Compound	Space group	System	Functional	Remark	Result
a-InGaZnO4 obtained at a quenching rate of 270 K ps⁻¹	-	O atom (bonded to 3 In and 1 Zn; 3.30 Å from the defect) at interstitial H (charge -1; as a hydroxyl; nearest metals Zn at 2.3 Å, In at 2.5 Å, In at 2.6 Å, In at 2.7 Å and In at 2.9 Å)	LAK on r2SCAN geometries	such values missed their lab check; a learned potential made the glass; metals trap two of the electrons, and in HSE06 such forms are almost never as stable as charge +1	nuclear quadrupole coupling constant C_Q of ¹⁷O -2.41 MHz
In-substituted AlN in the zinc blende structure, with an In cation site fraction of 41.7%	-	stress-free, one quasi-random Al28In20N48 cell	LDA	not checked against measurements	unit-cell edge length a 4.583 Å
N2O/a-SiO2 with 4.1 surface Si-CH3 groups per nm²	-	coverage 0.69 per nm², intact	HSE06-D3//r2SCAN+rVV10	not checked against measurements; one small patch, and a learned potential made the glass	energy of adsorption, negative when adsorption is favorable -0.32 eV
monoclinic zirconia	P21/c	Zr-site Li, net spin 1 μB at charge 0 and 0 μB at charge -1	r²SCAN	the host also self-traps holes; from an extrapolated curve; such barriers missed their lab check, and real ones can be far lower	hole capture barrier E_b (classical, CCD, initial charge state q = -1) 0.02 eV; nonradiative hole capture barrier in the Marcus approximation, charge state -1 before capture 0.04 eV